Compound, Symmetry, Theory, Theoretical least direct gap [eV]
C28H28CuN14, P-1, HSE06, 3.41